First-principles data

Q: What does r2SCAN+rVV10 give for RbHoS₂ (10-14) covered by Ti₅Si₃ (10-10)?
A: The shortest interatomic distance across the interface is 2.42 angstrom and the interface dipole (ID) is 1.73 eV.

Task: estimate the r2SCAN+rVV10 result for Nb₂O₅ (100) covered by Na (110), lattice match 2.
Answer: shortest interatomic distance across the interface 2.23 angstrom and interface dipole (ID) -1.94 eV

Task: estimate the r2SCAN+rVV10 result for Mg₂Sn (111) covered by PdCoO₂ (01-15).
Answer: shortest interatomic distance across the interface 1.99 angstrom and interface dipole (ID) 0.921 eV

Q: What does r2SCAN+rVV10 give for Cd₂GeAs₄ (001) covered by TiSi₂ (010) (Cmcm)?
A: The shortest interatomic distance across the interface is 2.67 angstrom and the interface dipole (ID) is -1.02 eV.